GGA-PBEsol gives MoTiSrBa₂O₈ (R3m) an average electron effective mass of 3.08 mₑ.
r²SCAN gives a Zn-on-Mg substitution in rocksalt magnesium oxide (1/27 substitution) a lattice parameter a of 4.198 Å, an average distance from the impurity site to the 6 nearest atoms of 2.127 Å and a change in average atomic volume of 0.239 %.
rVV10 predicts that ordered In₃Te₃.₅Se₀.₅ (C2/m) (closely spaced dopants) has an electronic DOS in a window of about ±0.4 eV centered on the Fermi energy of 0.310 states/eV per atom and a defect–defect interaction energy (negative if attractive) of -0.007 eV.
optB88-vdW gives a 2D form of ordered GeS₀.₅Se₀.₅ (Pmc2₁) (3 layers thick) (remark: doubtful) an electron affinity χ of 3.70 eV.
PET-OMat-S (machine-learned potential) predicts that a (100)-oriented AlGa₂P₃ surface (Imm2) (t_film = 7.7 Å) has a γ_surf of 0.80 J/m^2.
AM05 predicts that HgCd₄MgSe₄S₂ (Cm) has a cell volume per atom of 27.3 Å^3/atom.
HSE06@PBE predicts that a (100)-oriented Al₃B₂P₅ surface (Imm2) (t_film = 3.6 Å) has an ionisation energy of 6.10 eV.
LDA predicts that Sb substituting for Se in AgTlSe (Pnma) (1 in 8) (remark: doubtful: it includes the strain energy of another functional's geometry) has an energy of substitution of 1.39 eV.
PBE+D3(BJ) predicts that a 2D form of BiSbSe₃ (R3m) (3 layers thick) has an average nearest-neighbor distance ⟨d_NN⟩ of 2.863 Å, an out-of-plane distance between the outermost atoms of 25.86 Å and a mean interlayer d-spacing of 9.461 Å.
GGA-PBEsol predicts that the (001) surface of β-FeB (Pnma) (7.9 Å film) has a computed energy band gap of 0.00 eV. Experimentally, bulk FeB (Pnma) has a band gap of 0 eV (a metal, no gap).
GGA-PBE gives the (11-20) surface of CdZn2Se3 (P3m1) (6.2 Å film) an electron affinity χ of 4.00 eV.
mBJ gives Al₆Sc₉CN₁₄ (C2/m) a computed largest gap near E_F of 0.938 eV and a computed occupied-unoccupied gap of 0.938 eV.
SevenNet-0 (machine-learned potential) predicts that a (010)-oriented ordered In₀.₅Ga₀.₅N surface (Pmc2₁) (t_film = 17.5 Å) has a γ_surf of 1.20 J/m^2.
r²SCAN gives the (110) surface of rock-salt RbBr (Fm-3m) (9.7 Å film) (remark: doubtful: it includes the strain energy of another functional's geometry) a γ_surf of 0.23 J/m^2.
PET-OMat-S (machine-learned potential) gives NiCo₅FeMn (P4/mmm) a cell volume per atom of 10.9 Å^3/atom.
GGA-PBE gives a (112̄0)-oriented Ga₂NP surface (P3m1) (t_film = 7.1 Å) a computed energy band gap of 1.04 eV.
GGA-PBE predicts that Hf substituting for Zr (site 1 of 2) in Zr3TiN4 (P4/mmm) (under +0.75% of biaxial strain in the (001) plane, 1 in 12) (remark: doubtful) has an energy of substitution of 0.10 eV.
GGA-PBE predicts that a (010)-oriented ordered Ge₂.₅Si₁.₅C surface (Cm) (t_film = 3.7 Å) has an ionisation energy of 4.99 eV.
GGA-PBEsol gives a (112̄0)-oriented wurtzite aluminum arsenide surface (P6₃mc) (t_film = 6.0 Å) an ionisation energy of 5.47 eV. As measured, AlAs (F-43m) has an ionisation energy of 6 eV.
PET-OMat-S (machine-learned potential) gives Ni₄CdZnO₈ (F4̄3m) a cell volume per atom of 11.0 Å^3/atom.
vdW-DF-cx predicts that a neutral Se vacancy in a sheet of NbSSe (36-atom cell) (remark: doubtful) has a work function φ of 5.76 eV.
HSE06@PBE gives the (10-10) surface of wurtzite CdTe (P63mc) (11.8 Å film) an electron affinity χ of 3.58 eV. In experiments on CdTe (F-43m), the electron affinity is 4.28 eV (p-type).
PBE+D3(BJ) gives a neutral O vacancy (site 2 of 2) in SiO2 (P6322) (36-atom cell) a computed largest gap near E_F of 5.336 eV and a computed occupied-unoccupied gap of 5.336 eV. When undoped SiO2 (quartz, P3121) is measured, the band gap is 9.0 eV (approximate).
LDA gives ferroelectric lithium niobate (remark: doubtful: it includes the strain energy of another functional's geometry) a ΔH_f of -2.98 eV per atom. Experiment gives it a formation enthalpy of -1365.2 kJ/mol (hexagonal, 298 K).
MACE-MPA-0 (machine-learned potential) predicts that a (110)-oriented alpha-tantalum surface (t_film = 20.9 Å) has a γ_surf of 2.21 J/m^2. Experimentally, Ta (bcc, Im-3m) has a mean surface energy of 2.9 J/m² (best value, extrapolated to 0 K).
GGA-PBEsol predicts that a (100)-oriented ZnPdMgCa₂ surface (Imm2) (t_film = 8.7 Å) has a work function φ of 3.28 eV.
GGA-PBEsol predicts that a (100)-oriented CoFeMn surface (Fmm2) (t_film = 4.1 Å) (remark: doubtful) has a net magnetization of 2.20 Bohr magnetons per atom.
LDA predicts that a (101̄0)-oriented niobium carbide surface (P6₃/mmc) (t_film = 6.4 Å) (remark: doubtful: it includes the strain energy of another functional's geometry) has a γ_surf of 2.41 J/m^2. Experiment gives NbC (Fm-3m) a mean surface energy of 2.35 J/m².
GGA-PBE gives a (100)-oriented Al₄RuOs surface (C2/m) (t_film = 4.2 Å) a computed energy band gap of 0.00 eV.
GGA-PBEsol gives a (110)-oriented tin antimonide surface (P4/mmm) (t_film = 8.7 Å) (remark: doubtful) an electronic DOS in a window of about ±0.2 eV centered on the Fermi energy of 0.594 states/eV per atom.
GGA-PBEsol predicts that a (0001) surface slab of IrMn₃ (~8 Å thick, outermost Mn replaced by Al) has an electronic DOS in a window of about ±0.2 eV centered on the Fermi energy of 0.938 states/eV per atom.
GGA-PBEsol predicts that an In-on-Al substitution (next to 3 As and 1 Sb) in Al₄GaAs₃Sb₂ (Cm) (1/12 substitution) has an energy of substitution of 0.33 eV.